Computed values

CaMg2Ag2Sn2 (space group R-3m, no. 166) was studied in DFT-r2SCAN, where its states at the Fermi level equals 0.22 per eV per atom.

La2PdGa4Al3 (space group P-4m2, no. 115) was studied in DFT-r2SCAN, where its states at the Fermi level equals 0.34 per eV per atom.

Within DFT-r2SCAN, Ca3Pd2Ga4 (space group C2/m) is found to have a states at the Fermi level of 0.46 per eV per atom.

Within DFT-r2SCAN, AgCuSe4 (space group P2/c) is found to have a states at the Fermi level of 0.098 per eV per atom.

Within DFT-r2SCAN, LiGaGe (space group P6_3mc, no. 186) is found to have a states at the Fermi level of 0.010 per eV per atom.

Within DFT-r2SCAN, Hf4Pd7Ga6 (space group Im-3m, no. 229) is found to have a states at the Fermi level of 0.48 per eV per atom.

ScFe4Al (space group F-43m, no. 216) was studied in DFT-r2SCAN, where its states at the Fermi level equals 1.08 per eV per atom.

Within DFT-r2SCAN, Ni3Tl2S2 (space group R-3m, no. 166) is found to have a states at the Fermi level of 0.55 per eV per atom.

Within DFT-r2SCAN, HfTiNi2 (space group R-3m) is found to have a states at the Fermi level of 0.52 per eV per atom.

ErCdGa (space group P-62m, no. 189) was studied in DFT-r2SCAN, where its states at the Fermi level equals 0.12 per eV per atom.

Ta2V3Mo6 (space group C2/m) was studied in DFT-r2SCAN, where its states at the Fermi level equals 0.62 per eV per atom.

LuPbH (space group P-6m2, no. 187) was studied in DFT-r2SCAN, where its states at the Fermi level equals 0.20 per eV per atom.

YSc2Pt3 (space group P4/mmm, no. 123) was studied in DFT-r2SCAN, where its states at the Fermi level equals 0.57 per eV per atom.

Within DFT-r2SCAN, Ru2CuZn (space group P4mm, no. 99) is found to have a states at the Fermi level of 0.47 per eV per atom.

Within DFT-r2SCAN, CuAu4Zn2Al (space group R-3m, no. 166) is found to have a states at the Fermi level of 0.24 per eV per atom.

Within r2SCAN+rVV10, HgAuUTe3 (space group Cmcm, no. 63) is found to have a states at the Fermi level of 0.31 per eV per atom.

Zr3RhC (space group Cmcm, no. 63) was studied in DFT-r2SCAN, where its states at the Fermi level equals 0.91 per eV per atom.

Within DFT-r2SCAN, CaPd4ZnGa2 (space group R-3m, no. 166) is found to have a states at the Fermi level of 0.36 per eV per atom.

Ta2Ni9Ge (space group P4/mmm, no. 123) was studied in DFT-r2SCAN, where its states at the Fermi level equals 0.69 per eV per atom.

La12ZrCo7 (space group R-3) was studied in DFT-r2SCAN, where its states at the Fermi level equals 0.99 per eV per atom.

Mg5Ir6Si (space group Immm, no. 71) was studied in DFT-r2SCAN, where its states at the Fermi level equals 0.39 per eV per atom.

BaAg2Al3 (space group C2/m) was studied in DFT-r2SCAN, where its states at the Fermi level equals 0.34 per eV per atom.

Within r2SCAN+rVV10, Pd2Se3S (space group C2/m, no. 12) is found to have a states at the Fermi level of 0.38 per eV per atom.

Within DFT-r2SCAN, AgMnOSe (space group P4/nmm, no. 129) is found to have a states at the Fermi level of 0.27 per eV per atom.